| crystal | symmetry | theory | theoretical density [g/cm^3] | mean nearest-neighbor separation [angstrom] | a [angstrom] | unit-cell parameter b [angstrom] | unit-cell parameter c [angstrom] | angle between the a and c axes of the conventional cell [°] |
|---|---|---|---|---|---|---|---|---|
| rubidium magnesium thorium selenide Rb$_2$MgThSe$_4$ | No. 10 | DFT-r2SCAN | 5.005 | 3.007 | 7.219 | 4.293 | 8.347 | 107.6 |